Calculated properties

Q: What does RPBE on r2SCAN geometries give for Pt impurity in hexagonal B2Ti [P6/mmm] (chemical-potential range limited by precipitation of the pure elements or by vacancies forming spontaneously, without other compounds as competing phases) (remark: the same calculation in r2SCAN missed its lab check; may not be converged with the cell's size; this route is in doubt)?
A: The equilibrium activation energy of diffusion by Ti vacancies, from its most stable site (Ti-rich) is 11.19 eV and the equilibrium activation energy of diffusion by Ti vacancies, from its most stable site (B-rich) is 6.21 eV.

Task: estimate the RPBE on r2SCAN geometries result for Co impurity in orthorhombic Si2Ti [Cmcm] (chemical-potential range limited by precipitation of the pure elements or by vacancies forming spontaneously, without other compounds as competing phases) (remark: the same calculation in r2SCAN missed its lab check; this route is in doubt).
Answer: equilibrium activation energy of diffusion by Ti vacancies, from its most stable site (Ti-rich) 8.88 eV and equilibrium activation energy of diffusion by Ti vacancies, from its most stable site (Si-rich) 5.55 eV